DFT-PBE predicts that ScAlN2 (space group I41/amd) has a calculated bandgap of 0.99 eV.
r²SCAN+D3(BJ) gives AuCl (space group P42/ncm) a calculated bandgap of 2.18 eV.
PBE0@PBE gives SnSi2 (space group Imm2) (under +1.12% shear between [010] and [001]) a calculated bandgap of 1.41 eV.
DFT (r2SCAN) predicts that a 2D sheet of HfSSe (in-plane εxx = εyy = -0.5%) has a calculated bandgap of 1.17 eV.
PBE+D3(BJ) predicts that MoVS2Se2 (space group P3m1) (+2.4% (0001) biaxial strain) has a calculated bandgap of 0.00 eV.
hybrid DFT (HSE06) predicts that alpha-NaCoO2 has a calculated bandgap of 4.05 eV.
DFT (LDA) predicts that CsRbTeI6 (space group F-43m) (uniaxially strained by +4.5% along [001]) has a calculated bandgap of 0.62 eV.
r²SCAN+rVV10 predicts that La2Ni2Ga3Al (space group Amm2) (-1.5% (010) biaxial strain) has a calculated bandgap of 0.00 eV.
GW (G0W0@PBE) predicts that Cs2PtCl4 (space group P4/mmm) has a calculated bandgap of 4.67 eV.
HSE06@PBE gives Li8HfO6 (space group R-3) (-1% (0001) biaxial strain) a calculated bandgap of 7.27 eV.
hybrid DFT (HSE06) predicts that Na5ClBr4 (space group I4/mmm) has a calculated bandgap of 5.40 eV.
DFT-PBEsol gives SrMgHfZrO6 (space group Pmm2) a calculated bandgap of 2.84 eV.